Calculated properties

Compound; Space group; System; Functional; Average outward breathing displacement of the defect's nearest neighbours [Å]; Largest displacement magnitude among host-lattice atoms [Å]
ScZn3AlO6; R3m; neutral Al-on-Zn antisite (site 2 of 3), 33-atom cell; r2SCAN meta-GGA; -0.172; 0.229
FeCo2Pt; P4/mmm; neutral Co-on-Pt antisite, 32-atom cell; r2SCAN meta-GGA; -0.055; 0.060